1. amorphous 1:2:1 indium-gallium-zinc oxide, Ga atom (bonded to 4 O; 2.86 Å from the defect) at interstitial H (charge -1; as a hydroxyl; nearest metals Ga at 2.3 Å, In at 2.5 Å, Ga at 2.6 Å, In at 2.8 Å and Ga at 2.9 Å): r²SCAN (remark: such values missed their lab check; a learned potential made the glass; it may ionize in a larger cell; metals trap two of the electrons, and in HSE06 such forms are almost never as stable as charge +1; includes a lasting rearrangement of the glass) ⁷¹Ga quadrupole coupling C_Q (eQV_zz/h) 18.1 MHz, EFG asymmetry parameter η 0.51
2. amorphous In-Ga-Zn oxide (In:Ga:Zn = 2:1:1), Ga atom (bonded to 4 O; 2.95 Å from the defect) at interstitial H (charge -1; as H on metal; nearest metals In at 1.8 Å, Zn at 2.0 Å, In at 2.8 Å, In at 2.9 Å and Ga at 2.9 Å): r²SCAN (remark: such values missed their lab check; a learned potential made the glass; usually not the lowest form at this charge) ⁷¹Ga quadrupole coupling C_Q (eQV_zz/h) 22.5 MHz, EFG asymmetry parameter η 0.73
3. amorphous 1:3:2 indium-gallium-zinc oxide, Ga atom (bonded to 5 O; to 4 O without the defect; 3.92 Å from the defect) at an O vacancy holding one H (charge -1; as H on metal; the missing O was bonded to 1 In, 1 Ga and 1 Zn; nearest metals Zn at 1.5 Å, Ga at 1.6 Å, In at 2.4 Å, Ga at 3.1 Å and Zn at 3.3 Å): r²SCAN (remark: such values missed their lab check; a learned potential made the glass; the structure isn't a minimum in HSE06; metals trap two of the electrons, and in HSE06 such forms are almost never as stable as charge +1; the sign means little, as η is near 1) ⁷¹Ga quadrupole coupling C_Q (eQV_zz/h) 8.9 MHz, EFG asymmetry parameter η 0.91
4. InGaZnO<sub>4</sub> (amorphous), Ga atom (bonded to 4 O; 3.31 Å from the defect) at an O vacancy (charge +2; the missing O was bonded to 1 In, 1 Ga and 1 Zn; nearest metals Zn at 2.0 Å, Ga at 2.3 Å, In at 2.5 Å, Ga at 3.1 Å and Ga at 3.3 Å): HSE06 on r2SCAN geometries (remark: such values missed their lab check; a learned potential made the glass) ⁷¹Ga quadrupole coupling C_Q (eQV_zz/h) -14.2 MHz
5. amorphous gallium-zinc oxide (2:1 Ga:Zn), Ga atom (bonded to 4 O; 2.46 Å from the defect) at an O vacancy holding two H (charge +2; as one H on metal and a hydroxyl; the missing O was bonded to 3 Ga; nearest metals Ga at 1.6 Å, Ga at 2.0 Å, Ga at 2.7 Å, Ga at 3.4 Å and Ga at 3.4 Å): HSE06 on r2SCAN geometries (remark: such values missed their lab check; a learned potential made the glass; includes a lasting rearrangement of the glass) ⁷¹Ga quadrupole coupling C_Q (eQV_zz/h) 21.7 MHz
6. amorphous indium-gallium oxide (1:5 In:Ga), Ga atom (bonded to 4 O; 3.41 Å from the defect) at an O vacancy (charge 0; the missing O was bonded to 3 Ga; nearest metals Ga at 1.5 Å, Ga at 1.6 Å, Ga at 2.3 Å, In at 3.1 Å and Ga at 3.4 Å): LAK on r2SCAN geometries (remark: such values missed their lab check; a learned potential made the glass) ⁷¹Ga quadrupole coupling C_Q (eQV_zz/h) 13.1 MHz
7. amorphous 2:2:1 indium-gallium-zinc oxide, Ga atom (bonded to 4 O; 2.40 Å from the defect) at interstitial H (charge +1; as a hydroxyl; nearest metals Ga at 2.4 Å, In at 2.5 Å, Ga at 2.7 Å, Ga at 2.8 Å and In at 3.2 Å): r²SCAN (remark: such values missed their lab check; a learned potential made the glass) ⁷¹Ga quadrupole coupling C_Q (eQV_zz/h) -20.5 MHz, EFG asymmetry parameter η 0.56
8. amorphous 2:3:1 indium-gallium-zinc oxide, Ga atom (bonded to 4 O; 3.56 Å from the defect) at an O vacancy (charge 0; the missing O was bonded to 1 In and 2 Ga; nearest metals In at 1.4 Å, Ga at 2.0 Å, Ga at 2.5 Å, Zn at 3.5 Å and Ga at 3.5 Å): LAK on r2SCAN geometries (remark: such values missed their lab check; a learned potential made the glass) ⁷¹Ga quadrupole coupling C_Q (eQV_zz/h) 7.5 MHz
9. amorphous 1:4:1 indium-gallium-zinc oxide, Ga atom (bonded to 4 O; 3.68 Å from the defect) at an O vacancy holding one H (charge +1; as H on metal; the missing O was bonded to 3 Ga; nearest metals Ga at 1.8 Å, Ga at 2.0 Å, Ga at 2.1 Å, Ga at 2.8 Å and Ga at 3.4 Å): HSE06 on r2SCAN geometries (remark: such values missed their lab check; a learned potential made the glass) ⁷¹Ga quadrupole coupling C_Q (eQV_zz/h) 17.1 MHz
10. amorphous gallium-zinc oxide (1:2 Ga:Zn), Ga atom (bonded to 4 O; 3.65 Å from the defect) at an O vacancy holding one H (charge -1; as H on metal; the missing O was bonded to 2 Ga and 2 Zn; nearest metals Ga at 1.8 Å, Zn at 2.6 Å, Zn at 2.8 Å, Zn at 3.3 Å and Zn at 3.4 Å): r²SCAN (remark: such values missed their lab check; a learned potential made the glass; metals trap two of the electrons, and in HSE06 such forms are almost never as stable as charge +1; includes a lasting rearrangement of the glass) ⁷¹Ga quadrupole coupling C_Q (eQV_zz/h) 19.6 MHz, EFG asymmetry parameter η 0.59
11. amorphous 4:2:3 indium-gallium-zinc oxide, Ga atom (bonded to 4 O; 2.46 Å from the defect) at an O vacancy (charge +2; the missing O was bonded to 1 In, 1 Ga and 1 Zn; nearest metals Zn at 2.0 Å, Ga at 2.5 Å, In at 2.5 Å, Zn at 3.2 Å and Ga at 3.6 Å): r²SCAN (remark: such values missed their lab check; a learned potential made the glass) ⁷¹Ga quadrupole coupling C_Q (eQV_zz/h) 19.0 MHz, EFG asymmetry parameter η 0.50
12. amorphous 3:1:2 indium-gallium-zinc oxide, Ga atom (bonded to 4 O at 1.83 to 1.89 Å), non-defective cell, melt-quench realization 1: LAK on r2SCAN geometries (remark: such values missed their lab check; a learned potential made the glass) ⁷¹Ga quadrupole coupling C_Q (eQV_zz/h) -15.3 MHz
13. Ga<sub>2</sub>O<sub>3</sub> (amorphous), Ga atom (bonded to 5 O at 1.85 to 2.12 Å), non-defective cell, melt-quench realization 1: r²SCAN (remark: such values missed their lab check; a learned potential made the glass) ⁷¹Ga quadrupole coupling C_Q (eQV_zz/h) -21.7 MHz, EFG asymmetry parameter η 0.49
14. amorphous 1:3:6 indium-gallium-zinc oxide, Ga atom (bonded to 4 O; 2.26 Å from the defect) at interstitial H (charge -1; as a hydroxyl; nearest metals Ga at 2.3 Å, Zn at 2.4 Å, Zn at 2.5 Å, Zn at 2.6 Å and Zn at 2.6 Å): r²SCAN (remark: such values missed their lab check; a learned potential made the glass; metals trap two of the electrons, and in HSE06 such forms are almost never as stable as charge +1; includes a lasting rearrangement of the glass) ⁷¹Ga quadrupole coupling C_Q (eQV_zz/h) -20.4 MHz, EFG asymmetry parameter η 0.87
15. amorphous In-Ga oxide (In:Ga = 2:1), Ga atom (bonded to 4 O; 3.25 Å from the defect) at interstitial H (charge -1; as a hydroxyl; nearest metals Ga at 2.4 Å, In at 2.7 Å, In at 2.8 Å, In at 2.8 Å and In at 3.2 Å): r²SCAN (remark: such values missed their lab check; a learned potential made the glass; it may ionize in a larger cell; metals trap two of the electrons, and in HSE06 such forms are almost never as stable as charge +1) ⁷¹Ga quadrupole coupling C_Q (eQV_zz/h) 18.6 MHz, EFG asymmetry parameter η 0.88
16. amorphous gallium-zinc oxide (1:1 Ga:Zn), Ga atom (bonded to 4 O; 2.25 Å from the defect) at interstitial H (charge -1; as H on metal; nearest metals Zn at 1.6 Å, Zn at 1.9 Å, Ga at 2.2 Å, Ga at 3.0 Å and Ga at 3.1 Å): HSE06 on r2SCAN geometries (remark: such values missed their lab check; a learned potential made the glass; usually not the lowest form at this charge; the sign means little, as η is near 1) ⁷¹Ga quadrupole coupling C_Q (eQV_zz/h) -11.1 MHz
17. amorphous 1:1:2 indium-gallium-zinc oxide, Ga atom (bonded to 4 O; 2.43 Å from the defect) at an O vacancy holding two H (charge +2; as one H on metal and a hydroxyl; the missing O was bonded to 1 In, 1 Ga and 2 Zn; nearest metals In at 2.0 Å, Zn at 2.2 Å, Zn at 2.4 Å, Ga at 2.6 Å and Zn at 3.5 Å): r²SCAN (remark: such values missed their lab check; a learned potential made the glass; includes a lasting rearrangement of the glass) ⁷¹Ga quadrupole coupling C_Q (eQV_zz/h) -19.3 MHz, EFG asymmetry parameter η 0.81
18. amorphous 1:1:4 indium-gallium-zinc oxide, Ga atom (bonded to 4 O; 3.69 Å from the defect) at an O vacancy holding one H (charge +1; as H on metal; the missing O was bonded to 1 In, 1 Ga and 2 Zn; nearest metals Ga at 1.9 Å, Zn at 2.0 Å, In at 2.5 Å, Zn at 2.6 Å and Zn at 3.3 Å): LAK on r2SCAN geometries (remark: such values missed their lab check; a learned potential made the glass) ⁷¹Ga quadrupole coupling C_Q (eQV_zz/h) 11.8 MHz